First-principles data

- bare (010) surface of NiSi (space group Pnma, b < a and b < c), surface Ni atom (bonded to 5 Si, and to Si of the adsorbate; 1.4 Å below the adsorbate-free surface's top heavy atom) beside reacted SiH2 (split into SiH (on Ni and Si) and H (on Ni)), coverage 0.89 per nm²: PBEsol ΔSCF on r2SCAN+rVV10 geometries (remark: its lab check passed, but had no case like this; the thin slab distorts; the surface is metastable, as it has a lower form; other products may be lower) core-level Ni 2p3/2 binding-energy shift (relative to the substrate's own line) -0.27 eV
- clean NiAl(110) surface, Ni atom (bonded to 4 C, and to 2 Ni and 2 Al of the surface) of intact adsorbed Ni(CO)4, coverage 1.08 per nm²: r2SCAN ΔSCF on r2SCAN+rVV10 geometries (remark: not checked against measurements; partly dissociated, with a bond stretched by over 18%; at best metastable, as a reacted form is lower; less sure for a transition metal in a compound) core-level Ni 2p3/2 binding-energy shift (relative to Ni bonded to 4 C in gaseous Ni(CO)4, after adding the adsorbate-free surface's work function) -2.82 eV, initial-state part of the Ni 2p3/2 shift (relative to Ni bonded to 4 C in gaseous Ni(CO)4, after adding the adsorbate-free surface's work function) -0.29 eV, final-state (screening) part of the Ni 2p3/2 shift (relative to Ni bonded to 4 C in gaseous Ni(CO)4, after adding the adsorbate-free surface's work function) -2.53 eV